Calculated properties

Cl-covered Mo(110) at a coverage of 7.2 Cl atoms/nm², starting from the clean surface, reaction Cl(g) → Cl(surface), 0.84 nm² slab cell by rev-vdW-DF2//r²SCAN+rVV10 (remark: r2SCAN+rVV10 missed its lab check) → cumulative average reaction energy up to this coverage, starting from zero -4.30 eV
Sr_i in amorphous InGaZnO4, EF at midgap by r²SCAN+rVV10 on r²SCAN geometries (remark: not checked against measurements; a learned potential made the glass) → charge state with the lowest formation energy 2 e